First-principles data

| Formula | Symmetry | Case | Method | Remark | Result | measured |
|---|---|---|---|---|---|---|
| bixbyite In$_{2}$O$_{3}$ | Ia-3 | Au$_{In}$ center, on the In site with 6 O neighbours at a mean 2.18 Å, net spin 0 μB at charge +2 and 1 μB at charge +1 | HISS | one charge is never the lowest (negative U); the carrier changes its orbital on the way; such barriers missed their lab check, and real ones can be far lower | Marcus barrier for electron capture in charge state +2 0.01 eV | - |
| hydroxylated (101) face of α-cristobalite SiO$_{2}$ with 4.9 OH nm⁻² present as single silanols | - | band of the symmetric C-H stretch of CH3 bonded to C (mixed with the symmetric C-H stretch of CH2 bonded to C and N; 2 modes per cell) at the reacting site after the step O-SiMe3* + SiH2(NEt2)2 → O-SiH2(NEt2)* + SiMe3(NEt2) (earlier: SiMe3(NMe2) binds at O-H and loses NMe2 as HNMe2), 1.6 nm² cell | rev-vdW-DF2 | not checked against measurements; the product may have lower forms | IR intensity per cell from the dynamic dipole normal to the surface 8.7 km/mol | - |
| bare Si(111), with adatoms and rest atoms (2×2) | - | surface Si atom (bonded to 3 Si, and to Al of the adsorbate; 1.0 Å below the adsorbate-free surface's top heavy atom; one of 2 alike) beside reacted AlMe3 (split into C2H6Al (on Si) and CH3 (on Si)), coverage 0.65 per nm² | HSE06 ΔSCF on r2SCAN+rVV10 geometries | its lab check passed, but had no case like this; the real surface's full reconstruction is left out; other products may be lower | Si 2p3/2 BE (vs. E$_{vac}$ of the adsorbate-free surface, one-point calibration to experiment) 103.44 eV; Si 2p3/2 relative binding energy (substrate line set to zero) -0.67 eV | - |
| Ga-Zn-O in the amorphous phase (Ga:Zn at. ratio 1:5) | - | Zn atom (bonded to 4 O; 3.95 Å from the defect) at interstitial H (charge -1; as a hydroxyl; nearest metals Zn at 2.2 Å, Zn at 2.3 Å, Zn at 2.3 Å, Zn at 2.4 Å and Zn at 2.5 Å) | r2SCAN | not checked against measurements; a learned potential made the glass; it may ionize in a larger cell; metals trap two of the electrons, and in HSE06 such forms are almost never as stable as charge +1; without the cell's charged background, about 0.2 eV higher per unit of positive charge; with the core hole its sign may differ | Zn 1s binding energy shift in the initial-state approximation, relative to the Zn mean in the pristine film 0.09 eV; initial-state contribution to the Zn 1s binding energy shift, referenced to the same atom with no defect present 0.06 eV | - |
| Ir | Fm-3m | cleavage through a sheet of La on Ir sites in the (111) plane, 3.91 La per nm² or 1 per 4 primitive cells of the plane, neutral cell, cut between atomic planes 2.22 Å apart | r2SCAN | not checked against measurements; r2SCAN probably overstates the clean faces' magnetism | relaxed cleavage energy (sum over both faces) 2.39 J m-2 | - |
| HfC | Fm-3m | Ru solute, rich limits set by the pure elements or spontaneous vacancies, ignoring other compounds | PBEsol on r2SCAN geometries | the same calculation in r2SCAN missed its lab check; this route is in doubt | Q (V_Hf mechanism, equilibrium, Hf-rich, from the most stable site) 11.40 eV; equilibrium activation energy Q for diffusion via Hf vacancies in the C-rich limit, measured from its lowest-energy site 10.18 eV | - |
| near-interface N_O in an a-HfO$_{2}$/a-In$_{3}$GaZn$_{2}$O$_{8}$ stack | - | 0.5 Å into the amorphous In3GaZn2O8 from interface 1 | TASK | one site in one model; a metastable level in HSE06; the glass itself may hold the carrier; includes a wider rearrangement of the stack; its depth differs with its charge; the same calculation in HSE06 missed its lab check | (+5/+4) charge transition level above the VBM of amorphous In$_{3}$GaZn$_{2}$O$_{8}$ 1.14 eV; (+4/+3) charge transition level above the VBM of amorphous In$_{3}$GaZn$_{2}$O$_{8}$ 0.14 eV | - |
| 4H-SiC | - | Mg$_{Si}$–Si$_{C}$ center, 4H polytype, charge +3, spin 1/2, on the quasi-cubic site of C and the quasi-cubic site of Si, about Cs symmetry, nucleus: Si with 3 C at 1.83 to 1.91 Å and 1 Mg at 2.37 Å, with the most spin, mean of 2 alike | HSE06 | the isotropic part lacks core polarization | weakest principal silicon-29 hyperfine coupling -95.8 MHz; intermediate-magnitude principal value of the ²⁹Si hyperfine tensor -97.1 MHz; ²⁹Si A-tensor eigenvalue of greatest magnitude -211 MHz | - |
| normal Si-O bond near the interface of a-SiO$_{2}$ on beta-Ga$_{2}$O$_{3}$(-201) | - | 1.7 Å into the amorphous SiO2 from interface 1, total charge 0, reaction: Si-O + H2 → Si-H + H-O | r2SCAN | one path at one site in one model; the bonds that change differ from those named; an end point may not be fully relaxed; not checked against measurements | energy of the final state with respect to the neutral site plus free H$_{2}$ 0.25 eV | - |
| Co | Fm-3m | (132) face, unreconstructed, vicinal to (111) | LDA on rescaled PBEsol geometries | not checked against measurements | vacuum work function 4.80 eV | Co (fcc, Fm-3m): work function 5 eV |
| GaN | - | Mg$_{Ga}$–Mn$_{Ga}$ center, charge 0, spin 3/2, about Cs symmetry, nucleus: Ga with 4 N at 1.94 to 1.98 Å, 3.18 Å from the atom with the most spin, mean of 2 alike | DD-PBE0 on HSE06 geometries | the isotropic part lacks core polarization | isotropic hyperfine parameter a(⁶⁹Ga) 30.0 MHz; ⁶⁹Ga anisotropic hyperfine parameter b (A∥ = a + 2b) 1.94 MHz | - |
| amorphous indium gallium zinc oxide with an atomic ratio of In:Ga:Zn = 4:2:3 | - | Zn atom (bonded to 5 O; 3.12 Å from the defect) at interstitial H (charge -1; as H on metal; nearest metals Zn at 1.6 Å, In at 2.0 Å, Zn at 2.7 Å, Zn at 2.8 Å and Zn at 3.1 Å) | r2SCAN | not checked against measurements; a learned potential made the glass; usually not the lowest form at this charge; includes a lasting rearrangement of the glass; without the cell's charged background, about 0.2 eV higher per unit of positive charge; with the core hole its sign may differ | Zn 1s binding energy shift in the initial-state approximation, relative to the Zn mean in the pristine film -0.95 eV; initial-state contribution to the Zn 1s binding energy shift, referenced to the same atom with no defect present -0.22 eV | - |
| the reaction Si3H8* → SiH3SiHSiH3* + H* on Si-terminated IrSi(011) (axes b < a < c) precovered with 8.9 Cl per nm² | - | 1.57 nm² cell | RPBE//rev-vdW-DF2 | the layer rearranges into a higher form than its reference, and a lower one may exist | E$_{a}$ of the reverse step, with the products adsorbed apart as the reference 1.16 eV | - |
| CH$_{3}$CHO on Al/Cu-terminated η2-CuAl(001) (axis setting b < c < a) | - | - | detailed balance with unit sticking on RPBE//rev-vdW-DF2 | the same calculation in rev-vdW-DF2 missed its lab check on binding energies | log10 k$_{des}$ (s⁻¹) at 200 °C 5.4; log10 k$_{des}$ (s⁻¹) at 300 °C 7.5; log10 k$_{des}$ (s⁻¹) at 400 °C 9.0 | - |
| wurtzite AlN | P63mc | B on Al's site next to Ca on Al's site, in its lowest form at each charge | HSE06 | not checked against measurements | ε(+1/0) − E$_{VBM}$ at ΔV/V = -1.5% (hydrostatic) 0.488 eV; ε(+1/0) − E$_{VBM}$ at ΔV/V = +1.5% (hydrostatic) 0.486 eV; CTL (+1/0) referenced to the valence band edge, -2% in-plane biaxial strain on (001) 0.689 eV; CTL (+1/0) referenced to the valence band edge, +2% in-plane biaxial strain on (001) 0.282 eV; ε(+1/0) − E$_{VBM}$ for the lowest-energy orientation under [100] uniaxial stress at -1% strain 0.529 eV; ε(+1/0) − E$_{VBM}$ for the lowest-energy orientation under [100] uniaxial stress at +1% strain 0.449 eV | - |
| (CH$_{3}$)$_{3}$CNH$_{2}$(ads) → CH$_{3}$C(CH$_{2}$)(CH$_{3}$)NH$_{2}$(ads) + H(ads) on Ru(0001) at a C$_{2}$H$_{5}$ precoverage of 4.9 nm⁻² | - | 1.02 nm² cell | optB88-vdW//rev-vdW-DF2 | the same calculation in rev-vdW-DF2 missed its lab check on clean surfaces' barriers; the layer has a lower arrangement that the search missed; the layer rearranges into a higher form than its reference, and a lower one may exist; the search may have missed a lower arrangement of the layer; any barrier to entering the layer is left out | transition-state energy relative to the gas-phase reactant 0.12 eV | - |
| SiGe (F-43m) with Pb replacing 1.56% of the Si atoms (3.7×10²⁰ cm⁻³) | - | ordered alloy, periodic array of neutral dopants, at the undoped r2SCAN lattice, no spin-orbit coupling | r2SCAN | not checked against measurements | CB velocity ratio (doped/undoped, corrected for zone folding, at the E$_{F}$ expected for 1 e⁻ per dopant) 1; Bloch spectral weight of the unfolded CB where E$_{F}$ would lie if each dopant donated one electron 98 %; contribution of lead orbitals to the conduction band at the hypothetical Fermi surface for one electron per dopant 1.0 %; pre-doping CB weight on the replaced atom at E$_{F}$ for 1 e⁻ per dopant 0.7 % | - |
| the transition state of the gas-phase abstraction Ru(C6H6)(chd) + Br → Ru(cyclo[CH2CHCHCHCHCH])(C6H6) + HBr | - | doublet path; chd: 1,3-cyclohexadiene | ωB97X-D3(BJ) | - | imaginary-mode wavenumber (magnitude) 109 cm-1; Hirshfeld charge of the first reactant fragment 0.25 e; net unpaired spin population on the atoms from the first reactant 0.79 | - |
| the reaction W(CH3)6(g) + 6 H2O2(g) → W(s) + 6 CO2(g) + 15 H2(g) | - | - | ωB97M(2) with measured sublimation enthalpies | the same calculation in ωB97M-V missed its lab check | Δ$_{r}$H(298 K) -18.37 eV | - |
| reaction Cu(hfac)2* → Cu(CF3C(O)CC(CF3)O)(hfac)* + H* on Al/Cu-terminated θ-CuAl2(101) | - | hfac: hexafluoroacetylacetonate | optB88-vdW//rev-vdW-DF2 | the same calculation in rev-vdW-DF2 missed its lab check; a bond is so stretched that an adsorbate may be little more than its pieces; the surface itself rearranges; the barrier may be far too high, as the path may not begin at the reactant's lowest pose; it probably has a faster way to split | energy barrier for the surface reaction from the adsorbed initial state 1.54 eV | - |
| clean Cu(100) surface | - | C atom (bonded to 2 C and N, and to Cu of the surface) of intact adsorbed aniline, coverage 0.99 per nm² | RPBE ΔSCF on r2SCAN+rVV10 geometries | its lab check passed, but had no case like this | binding energy of the C 1s photoemission line (zero at the Fermi level, calibrated using one measured line) 285.73 eV | - |
| amorphous In-Zn oxide (In:Zn = 1:1) | - | Zn atom (neighbours O at 1.95, 1.98, 2.00 and 2.07 Å; nearest metal Zn at 2.68 Å; 2.52 Å from the defect) at interstitial H (charge +1; as a hydroxyl; nearest metals Zn at 2.5 Å, Zn at 2.6 Å, Zn at 2.6 Å, In at 2.6 Å and In at 2.8 Å) | r2SCAN | such values missed their lab check; a learned potential made the glass | electric quadrupole interaction constant C_Q(⁶⁷Zn) 25.3 MHz; quadrupolar asymmetry parameter η$_{Q}$ 0.80 | - |
| rutile SnO2 | P42/mnm | Nb on Sn's site next to Zn on Sn's site, in its lowest form at each charge | HSE06 | the supercell may bias an open shell's anisotropy; not checked against measurements | lowest eigenvalue of the elastic dipole tensor in charge state +1, with the Fermi level at the VBM (positive for lattice expansion) -0.3 eV; intermediate principal value of the elastic dipole tensor (positive = expansive) for charge state +1, Fermi level at the VBM 0.4 eV; largest principal value of the elastic dipole tensor in charge state +1 with the Fermi level at the VBM (positive for lattice expansion) 4.4 eV | - |
| In-Ga-O in the amorphous phase (In:Ga at. ratio 1:2) | - | O atom (bonded to 3 Ga; 2.48 Å from the defect) at an O vacancy holding one H (charge -1; as H on metal; the missing O was bonded to 3 Ga; nearest metals Ga at 1.9 Å, Ga at 2.2 Å, Ga at 2.5 Å, Ga at 2.5 Å and Ga at 2.9 Å) | LAK on r2SCAN geometries | such values missed their lab check; a learned potential made the glass; metals trap two of the electrons, and in HSE06 such forms are almost never as stable as charge +1; includes a lasting rearrangement of the glass | oxygen-17 quadrupolar coupling C_Q 5.71 MHz | - |
| Hf$_{0.5}$Zr$_{0.5}$O$_{2}$:(Sc,H) in the polar Pca2₁ phase, 6.25% cation-site Sc and 3.12% anion-site H | - | stress-free, one quasi-random Hf15Zr15Sc2O62H2 cell, lowest unconstrained path found for polarization reversal in 32 formula units | r2SCAN+rVV10 | not checked against measurements | ΔE$_{sw}$ (switching barrier) 49.1 meV per formula unit | - |
| In2O3 (Ia-3) with Se on 4.17% of the O sites (1.9×10²¹ cm⁻³) | - | periodic array of neutral dopants, at the undoped r2SCAN lattice, no spin-orbit coupling | r2SCAN | not checked against measurements | shift of the lowest VBM sublevel (doped − undoped) -0.135 eV; spectral weight of the lowest sublevel of the split valence band edge 19 %; shift caused by doping in the second lowest of the levels split from the top of the valence band -0.011 eV; spectral weight in the next-to-lowest level arising from valence band edge splitting 62 %; ΔE$_{VB}$ of the third-lowest split valence band edge level on doping 0.683 eV; spectral weight of the third-lowest VBM-derived level 7 % | - |
| adsorbate-free GaAs(110) | - | reaction NH2N(CH3)2(g) → NH2* + N(CH3)2* (dissociative adsorption; NH2 goes to the As atom and N(CH3)2 to the Ga atom) at two bonded surface atoms (bare Ga and bare As), 1.35 nm² cell | r2SCAN+rVV10 | not checked against measurements | ΔE$_{ads}$ before reaction (negative if bound) -1.47 eV; energy change on going from the separated reactants to the product -1.28 eV | - |
| sulfur-doped Si$_{3}$Ge (P-4m2) containing 7.5×10²⁰ cm⁻³ of substitutional S_Si (2.08% of that sublattice) | - | ordered alloy, periodic array of neutral dopants, site beside 2 Si and 2 Ge, at the undoped r2SCAN lattice, site symmetry mm2 | r2SCAN | not checked against measurements; another form is close in energy, and other methods may prefer it | c-axis strain ε$_{c}$ for an unconstrained cell 0.133 %; in-plane lattice strain (⊥ c) on relaxing the cell -0.046 %; doping-induced linear strain coefficient β (ε = βN) 0.18 Å³; computed band gap change due to dopant-induced lattice strain alone -0.008 eV | - |
| (Si, C)-codoped zb-AlN (Si on 4.17% of cation sites, C on 4.17% of anion sites) | - | stress-free, one quasi-random Al46Si2C2N46 cell | r2SCAN+rVV10 | - | mean Bader net atomic charge on aluminum 2.49 e; mean Bader net atomic charge on silicon 3.07 e; mean Bader net atomic charge on nitrogen -2.49 e; mean Bader net atomic charge on carbon -3.03 e | - |
| S(O)$_{2}$(OH)(OOH) + SiH$_{2}$(OH)(AsH$_{2}$) → H$_{2}$SO$_{4}$ + SiH$_{2}$(OH)(OAsH$_{2}$) (in water) | - | undissociated molecules at 1 mol/L in pure water, no explicit solvent | LC-ωPBE-D3(BJ)/SMD//B3LYP-D4 | checked against only a few measurements | ΔG$_{rxn}$ at 25 °C -405.2 kJ mol⁻¹ | - |
| tetragonal SrTiO3 | I4/mcm | Au on Ti's site, charge -2, spin 1/2, about C1 symmetry, nucleus: Ti with 6 O at 1.82 to 2.07 Å, 3.9 Å from the atom with the most spin | HSE06 | this charge is never the stable one; some of the distortion may be the host's own | integrated spin magnetization in the atom's Voronoi volume 0.028 electrons; l = 0 projected spin population in the atom's PAW sphere 0.002 electrons; p-orbital spin population in the atom's PAW sphere 0.003 electrons; N$_{d}$↑ − N$_{d}$↓ in the atom's PAW sphere 0.030 electrons | - |
| diamond (C) | - | F$_{i}$ center, charge +1 | r2SCAN + T-matrix | not checked against measurements; rough, as an atom is too loosely held to be harmonic | frequency of the lowest phonon-scattering resonance, sharp or broad, determined from scattering phase shifts 2.0 THz | - |